First-principles data

tungsten [Im-3m], (7 3 4) surface, unreconstructed, vicinal to (211); DFT (PBEsol) (remark: not checked against measurements); work function φ: 4.44 eV; vs experimental value: W (Im-3m): work function = 4.5 eV (approximate)